Within r2SCAN meta-GGA, Rb₄AgBr₃ [Cmmm] is found to have a band gap Eg neglecting spin-orbit coupling (r2SCAN) of 2.36 eV.

WMo₂S₆ [P3m1] was studied in r2SCAN+rVV10, where its ⟨V_Bader⟩(W) equals 12.7 Å3, its ⟨V_Bader⟩(Mo) equals 12.4 Å3 and its ⟨V_Bader⟩(S) equals 21.7 Å3.

Tl₂(IO₃)₃ [P1̄] was studied in r2SCAN meta-GGA, where its O 2p orbital occupancy per atom equals 4.9 and its band center ε_2p − E_VBM of occupied O states equals -2.57 eV.

Pd₆CuZn [P4/mmm] was studied in r2SCAN meta-GGA, where its ⟨V_Bader⟩(Pd) equals 15.4 Å3, its ⟨V_Bader⟩(Cu) equals 11.2 Å3 and its ⟨V_Bader⟩(Zn) equals 11.0 Å3.

Within r2SCAN meta-GGA, Sc7C5 [C2/m] is found to have a stiffness coefficient c46 of 15.3 GPa.

Within r2SCAN meta-GGA, SrGaOsO₆ [P312] is found to have a hole eff. mass (ab plane) of 2.0 m_e and a c-axis hole effective mass of 3.3 m_e.

ScFe₂P₂ [I4/mmm] was studied in r2SCAN meta-GGA, where its incompressibility equals 192 GPa.

Within r2SCAN meta-GGA, MoPd₆Ag [P4/mmm] is found to have an interband part of Im ε(ω) at a photon energy of 0.5 eV of 67, an interband part of Im ε(ω) at a photon energy of 0.75 eV of 61, an interband part of Im ε(ω) at a photon energy of 1 eV of 60, an interband part of Im ε(ω) at a photon energy of 1.25 eV of 54, an interband part of Im ε(ω) at a photon energy of 1.5 eV of 64 and an interband part of Im ε(ω) at a photon energy of 2 eV of 38.

Within r2SCAN meta-GGA, La2Pd2SiAs [P-6m2] is found to have an incompressibility of 98 GPa.

Within r2SCAN meta-GGA, PtAu₂Zn₄ [Cmmm] is found to have an E_form of -0.30 eV/atom.

Within r2SCAN+rVV10, Rb₃Bi₂InS₆ [C2/m] is found to have an effective mass of electrons of 0.35 m_e.

K₄NaNp₃O₈ [R3̄m] was studied in r2SCAN+U, where its E_form equals -2.64 eV/atom.

Within r2SCAN meta-GGA, Zr2VMn3 [R-3m] is found to have a V–Mn nearest-neighbor distance of 2.55 Å and a Zr–Mn nearest-neighbor distance of 2.99 Å.

Na₂SrPuF₈ [I4̄m2] was studied in r2SCAN+U, where its valence band edge splitting ΔEv between spin channels equals 1.23 eV and its opposite-spin conduction band edge above the CBM equals 1.00 eV.

Within r2SCAN shifted to the HSE06 gap, TlIn₂AlF₆ [P1̄] is found to have a long-wavelength refractive index of 2.02, an electronic dielectric constant of 4.10, a n at 589 nm of 2.17, a static electronic birefringence of 0.311, an optical birefringence at 589 nm of 0.456 and an Abbe number of 7.9.

Within r2SCAN+U, MgV₂O₅ [Cmcm] is found to have a dE_g/dP of -4.8 meV/GPa, a theoretical V(dE_g/dV) of 0.52 eV, a theoretical change in the smallest direct energy gap per unit volumetric strain of 0.45 eV, a volume dependence of the magnetic moment, ∂ln m/∂ln V of 0.28 and a K of 108 GPa.